HSE06 ΔSCF on r2SCAN+rVV10 geometries gives an O atom (in C2H7O2Si; bonded to O and Si) of the adsorbed product of the step O-SiMe2(NMe2)* + H2O2 → O-SiMe2(OOH)* + HNMe2 (earlier: SiMe2(NMe2)2 binds at O-H and loses NMe2 as HNMe2) on OH-terminated α-cristobalite SiO2(101) bearing 4.9 single Si–OH groups per square nanometer (adsorption density 0.61 nm⁻²) (remark: not checked against measurements; the product may have lower forms; less sure, as electrons probably drifted into a level that the hole pulls down) an O 1s BE shift (ref. O bound to H and O in H2O2 gas) of -2.01 eV.

HSE06 (relaxed in HSE06) gives a peroxy linkage formed by self-trapped holes (charge state +2) in an amorphous oxide of In and Zn in the atomic ratio 1:3 (on atoms within a few Å of an O site at the top of the valence band, originally bonded to Zn at 1.93 Å, Zn at 1.96 Å, Zn at 1.97 Å, Zn at 2.01 Å, Fermi level at the conduction band minimum, against the perfect film) (remark: a learned potential made the glass; not checked against measurements, and a related check on crystals missed; one site in one model) a charged-state formation energy (q = +2) of 2.85 eV.

scalar-relativistic MP2 gives an isolated pair of neutral Co and Os atoms (lowest electronic state found, relative to the separate atoms) (remark: not checked against measurements; lacks spin-orbit coupling, which matters here; less sure, as one determinant describes the pair poorly) an interatomic potential at 1.8 Å of 0.202 eV and an interatomic potential at 2 Å of -1.737 eV.

HSE06 + Boltzmann transport with a constant mean free path predicts that L12 ZrPt3 (Pm-3m) (crystal structure from r2SCAN) (remark: not checked against measurements) has a Δρ_⊥/ρ_0 (orbital, averaged over three axes, Bλ = 100 T·nm) of 0.94 %, a Δρ_⊥/ρ_0 (orbital, averaged over three axes, Bλ = 1000 T·nm) of 54 %, an ordinary (orbital) longitudinal magnetoresistance averaged over three axes at a field–mean-free-path product of 100 T nm of 0.038 % and an ordinary (orbital) longitudinal magnetoresistance averaged over three axes at a field–mean-free-path product of 1000 T nm of 0.29 %.

r2SCAN+rVV10//rev-vdW-DF2 gives the reaction Ti(N(CH3)2)2Cl2* → Ti(CH3NCH2)(N(CH3)2)Cl2* + H* on N/Ti-terminated TiN(100) (remark: this method puts whole depositions too far uphill) a ΔE_rxn (species adsorbed separately) of 0.97 eV.

r2SCAN + T-matrix and Boltzmann transport predicts that Ta_In in cubic indium oxide (1 × 10²⁰ cm⁻³ defects in the +2 charge state on C2 indium sites, excluding phonon scattering by free carriers) (remark: this method missed its lab check on dopants that give free carriers; the defect's scattering is probably a little low) has a k_L (T = 200 K) of 19.7 W/(m K), a k_L (T = 400 K) of 8.96 W/(m K) and a k_L (T = 600 K) of 6.05 W/(m K).

HSE06-D3(BJ)//r2SCAN+rVV10 gives the reaction Mg (adatom) + Ga (top layer) → Mg (top layer) + Ga (adatom) (an adatom's exchange into the top layer) on clean GaN(11-20) surface (1.14 nm² slab cell) (remark: not checked against measurements) an energy barrier of 0.71 eV and a ΔE‡_rev of 1.45 eV.

DFT-LDA gives B-doped wurtzite Al0.67Sc0.33N with B on 16.7% of cation sites ((0001) thin film under +2% biaxial strain, one quasirandom Al24Sc16B8N48 supercell, monodomain state) (remark: not checked against measurements) a piezoelectric stress constant e33 of 3.24 C m⁻², a piezoelectric stress constant e31 of -0.51 C m⁻², a piezoelectric stress constant e15 of -0.20 C m⁻² and an effective thin-film piezoelectric coefficient e31,f of -3.00 C m⁻².

DD-PBE0 gives oxygen vacancy in low-density amorphous InGaZnO4 (4.75 g/cm³) (Δμ = 0 relative to ½O2, E_F = CBM, sample 8 with 168 atoms) (remark: a learned potential made the glass; not checked against measurements) a defect formation energy at the lowest-energy site, q = 0 of 2.58 eV.

RPBE on r2SCAN+rVV10 geometries predicts that a shorted capacitor of tetragonal (P4mm) PbZr0.5Ti0.5O3 (001) between NiO2-ended LaNiO3(001) electrodes (17 cation planes thick, ending in PbO, ordered alloy, cubic perovskite LaNiO3 strained to fit the film, abrupt single-domain model) (remark: not checked against measurements; the electrode is strained by up to 5.1%; sensitive to spin; carriers spilled into the film in r2SCAN+rVV10, so barriers and fields reflect a pinned band edge, not the interface) has an electric field in the film perpendicular to the interfaces (positive in the polarisation direction) of -3.5 MV/cm.

r²SCAN gives a Zn atom (bonded to 4 O; 3.58 Å from the defect) at an O vacancy (charge 0; the missing O was bonded to 2 In and 2 Zn; nearest metals Zn at 1.7 Å, In at 1.8 Å, In at 2.5 Å, Zn at 2.6 Å and Zn at 3.5 Å) in amorphous indium gallium zinc oxide with an atomic ratio of In:Ga:Zn = 1:1:2 (remark: such values missed their lab check; a learned potential made the glass; the sign means little, as η is near 1) a ⁶⁷Zn quadrupole coupling C_Q (eQV_zz/h) of 20.2 MHz and a quadrupolar asymmetry parameter η_Q of 0.96.

r2SCAN+rVV10 gives a ferroelectric o-phase (Pca21) Hf0.5Zr0.5O2 (111) layer between two grounded Ru (0001) contacts (6 cation planes thick, ordered alloy, hcp Ru strained to fit the film, abrupt single-domain model, polarization counted from cubic fluorite, with 1/2 O added and 1/2 H added for each outermost cation at its top interface, polarized toward the top interface, at the interface that the polarization points toward) (remark: not checked against measurements; the film became distorted at an interface; the film reconstructed here) a Δz_max of the film's O beyond its outermost cations of 1.24 Å.

HSE06-D3(BJ)//r2SCAN+rVV10 predicts that dichlorobis(cyclopentadienyl)hafnium adsorbed on a full inhibitor layer of acetic acid (bound by AcOH + NH2* → C2H3O2* + NH3; 4.3 per nm²) on amorphous Si3N4 with surface densities of 4.3 NH2 and 4.3 NH per nm² (lateral cell area: 1.16 nm²) (remark: not checked against measurements; one patch of a glass that a learned potential made; the slab has a lower form) has an energy change on adsorption of the intact molecule (negative if bound) of -0.96 eV.

LAK on r2SCAN geometries predicts that an O atom (bonded to 3 In; to 4 In without the defect; 2.96 Å from the defect) at interstitial H (charge -1; as a hydroxyl; nearest metals Zn at 2.4 Å, Zn at 2.4 Å, In at 2.6 Å, In at 2.7 Å and In at 2.9 Å) in amorphous indium gallium zinc oxide with an atomic ratio of In:Ga:Zn = 3:1:2 (remark: such values missed their lab check; a learned potential made the glass; the structure isn't a minimum in HSE06; it may ionize in a larger cell; metals trap two of the electrons, and in HSE06 such forms are almost never as stable as charge +1; includes a lasting rearrangement of the glass) has a ¹⁷O QCC (C_Q) of 4.71 MHz.

r2SCAN-D4//PBE0-D3(BJ) gives the gas-phase reaction GaH2(NHtBu) → GaH2(NH2) + Me2C=CH2 (remark: not checked against measurements) a ΔH(298 K) of reaction of 61.4 kJ/mol.

PW6B95-D3(BJ)//ωB97X-D3(BJ) predicts that the encounter complex for gas-phase formation of Al(N(CH3)2)Cl2 and SiH3Cl from AlCl3 and SiH3N(CH3)2 by ligand exchange (spin multiplicity 1) (remark: not checked against measurements) has a ΔH(298 K) relative to separated reactants of -154.5 kJ/mol.

r2SCAN+rVV10 gives initially bare GaN(10-10), after adsorbing 9.1 HCl per nm² (0.99 nm² cell) (remark: a rebuilt layer, which a real surface needn't reach) an initial mean Bader charge of surface N later bonded to 1 added H of -1.60 e, a mean Bader charge of surface N bonded to 1 added H, after modification of -1.53 e, a mean d(N–Ga) of intact back bonds, pre-modification, surface N receiving 1 added H of 1.885 Å and a final mean length of surviving N–Ga back bonds at surface N coordinated by 1 added H of 1.929 Å.

LAK on r2SCAN geometries predicts that an O atom (bonded to 2 In and 1 Ga; 3.21 Å from the defect) at an O vacancy holding one H (charge +1; as H on metal; the missing O was bonded to 3 In; nearest metals In at 2.0 Å, In at 2.2 Å, In at 2.5 Å, Ga at 3.4 Å and In at 3.4 Å) in amorphous InGaO_x (In/Ga = 1/1) (remark: such values missed their lab check; a learned potential made the glass) has a ¹⁷O QCC (C_Q) of 3.16 MHz.

r2SCAN+rVV10 predicts that the reaction GeH3* → GeH2* + H* (decomposition of an adsorbed fragment; the group's H moves to a surface Si atom that is three or more bonds from its site, and its Ge atom bonds to a surface Si atom that is two bonds from its site) at the two atoms of one dimer (Si-GeH3 and Si-H) on otherwise clean silicon (001)-2×1 surface with one carbon atom just beneath the site (2.36 nm² slab cell) (remark: other bonds change too) has a R(H-Si) in the transition-state geometry, new bond of 2.01 Å, a R(Ge-Si) in the transition-state geometry, new bond of 2.69 Å, a d(Ge–H) at the TS (bond cleaved) of 1.99 Å and a lower bound on the magnitude of the imaginary frequency at the transition state of 899 cm-1.

rev-vdW-DF2 predicts that the reaction Ru(chd)(CO)* → Ru(chd)* + CO* on Al-terminated RuAl(100) (chd: 1,3-cyclohexadiene) (remark: this method missed its lab check; the saddle has no imaginary mode on a rigid slab) has an energy barrier for the surface reaction from the adsorbed initial state of 1.60 eV.

rev-vdW-DF2 gives Ru(EtCp)(dmpd) adsorbed on Ru(0001) precovered with 3.8 NH per nm² (1.59 nm² cell, dmpd: 2,4-dimethylpentadienyl) a shortest C–Ru bond length between adsorbate and surface of 2.36 Å, a shortest H–Ru bond length between adsorbate and surface of 1.94 Å, a r_max(Ru–C), adsorbate-internal bonds of 2.28 Å, a maximum C-C bond length within the adsorbate of 1.53 Å and a carbon–hydrogen bond length in the adsorbate of 1.15 Å.

ωB97M-V//ωB97X-D3(BJ) gives the gas-phase dissociation MoCp2(OMe)2⁺ → MoCp(OMe)2⁺ + Cp (remark: not checked against measurements) a D(0 K) of 1.99 eV.

r²SCAN predicts that wurtzite GaN with 37.5% Mg and 12.5% W on the cation sublattice (fully relaxed, single Ga24Mg18W6N48 SQS, single domain) (remark: the same calculation in r2SCAN+rVV10 missed its lab check; the gap is narrow, which makes responses unsure) has a piezoelectric strain coefficient d33 of 10.8 pm/V, a piezoelectric strain coefficient d31 of -3.3 pm/V, a piezoelectric strain coefficient d15 of -3.1 pm/V and an effective d33,f of a film clamped by its substrate, along c of 7.81 pm/V.

r²SCAN predicts that tetragonal P42/nmc Hf0.5Zr0.5O2 with Al substituting 6.25% of the cation sites and charge-compensating vacancies on 1.56% of the O sites (in-plane cell vectors of the polar phase's (111) plane scaled by +2% biaxial strain, own orientation of lowest energy, one special quasi-random Hf15Zr15Al2O63 cell) (remark: not checked against measurements; the tetragonal cell is distorted, and is tetragonal only on average) has a computed energy band gap (counting any defect levels) of 4.60 eV.